First-principles data

Formula & System & Method & Remark & Lowest stable charge state [e] \\
\hline
w-InN & Mn_In & DD-RSH-CAM & a further charge may be stable; this method missed its lab check & 0.00 \\